DFT results

When the reaction O-H* + MoO2Cl2 → O-MoO2Cl* + HCl at a full inhibitor layer of (dimethylamino)trimethylsilane (bound by SiMe3(NMe2) + H* → SiC3H9* + C2H7N; 2.0 per nm²), less one molecule per cell, on β-Si3N4(0001) with 6.0 OH and 6.0 NH per nm² (1.50 nm² cell, gas at 10 Pa) is calculated with transition-state theory on HSE06-D3(BJ)//r²SCAN+rVV10 (remark: not checked against measurements; the slab has a lower form; with estimated vibrations), the log10 of the site-normalised net rate (s⁻¹) at 250 °C, parallel reactions not considered is 1.4, the log10 of the site-normalised net rate (s⁻¹) at 400 °C, parallel reactions not considered is 1.1 and the log10 of the site-normalised net rate (s⁻¹) at 550 °C, parallel reactions not considered is 0.9.
When an O atom (bonded to 2 Ga and 1 Zn; 3.22 Å from the defect) at an O vacancy (charge +2; the missing O was bonded to 3 Ga; nearest metals Ga at 2.5 Å, Ga at 2.6 Å, Ga at 2.8 Å, Zn at 3.5 Å and Ga at 3.6 Å) in a-InGaZnO (In:Ga:Zn = 1:2:1) is calculated with HSE06 on r²SCAN geometries (remark: such values missed their lab check; a learned potential made the glass; includes a lasting rearrangement of the glass), the ¹⁷O quadrupole coupling constant (C_Q) is 6.10 MHz.
When an O atom (bonded to 1 H at 0.97 Å, 1 Ti at 2.00 Å and 1 Hf at 2.39 Å; bonded to the added H; 2.1 Å into the amorphous HfO2 from the electrode's outer plane) at interstitial H (2.4 Å into the amorphous HfO2 from the electrode's outer plane) in a stack of TiN(001)/a-HfO<sub>2</sub>/TiN(001) (+5.2 O/nm²) is calculated with r²SCAN ΔSCF (remark: atoms' shifts narrowly missed their lab check; one small model of the interface; the stack has a lower, rebuilt form), the O 1s binding energy shift with respect to the same atom without the defect is 1.75 eV.
When a free-standing α-Al<sub>2</sub>O<sub>3</sub>(11-20) slab (corundum, R-3c) with 6 cation layers (hkl in the 4.8 × 4.8 × 13.0 Å cell setting, 1 NH<sub>3</sub>/36 Å² adsorbed on each face) is calculated with r²SCAN on r²SCAN+rVV10 geometries (remark: not checked against measurements), the surface formation energy (mean of both faces, relative to the crystal and free NH3 at 0 K) is 1.41 J m-2, the energy with respect to the bulk α phase (corundum, R-3c) and gas-phase NH<sub>3</sub> at 0 K is 260.4 meV per cation and the E<sub>ads</sub> per NH<sub>3</sub> on the clean slab (negative if exothermic) is -1.956 eV.